Calculated properties

Q: What does r2SCAN+rVV10 with HSE06 band edges give for P4/nmm CuMnAs(001) on I-42m Cu2WS4(001) (remark: this method failed a lab check: a barrier's change between two metals on one substrate)?
A: The Schottky barrier Φn is 0.51 eV and the Schottky barrier Φp is 1.79 eV.

Task: estimate the r2SCAN with HSE06 band edges result for OsB2 deposited on GaN (000-1) (remark: this method failed its lab check).
Answer: Schottky barrier Φn 0.50 eV and Schottky barrier Φp 2.66 eV

Q: What does r2SCAN+rVV10 with HSE06 band edges give for Cmcm Hf3AlN(001) on Imma Ca3GeO(110) (remark: this method failed a lab check: a barrier's change between two metals on one substrate)?
A: The Schottky barrier Φn is 0.28 eV and the Schottky barrier Φp is 0.33 eV.

Task: estimate the r2SCAN+rVV10 with HSE06 band edges result for CaF2 (111) covered by TiW (111) [bcc (111)] (remark: this method failed a lab check: a barrier's change between two metals on one substrate).
Answer: Schottky barrier Φn 2.43 eV and Schottky barrier Φp 7.07 eV